DFT results

Cu<sub>6</sub>Pt<sub>2</sub>Mn (C2/m), (100) slab, 10.5 Å slab by PBEsol (remark: not the ground state) => surface energy 2.0 J m-2
Ta5Ru6Ni (Immm), (001) surface, 6.4 Å film by r2SCAN => surface energy 2.8 J m-2